We ran r2SCAN+D3(BJ) on Sn₂CdHgSe₄ (space group Pm) and found that its ΔE_mix vs. R3m SnHgSe₂ and R3m SnCdSe₂ is 0.619 meV/atom.